When Pd10SeS [P-1, No. 2] is calculated with PET-OMat-S (machine-learned potential) (remark: doubtful: the cell and its end members may not have kept one structure), the energy of mixing from Pd5Se and Pd5S in the C2/m structure is 1.202 meV/atom.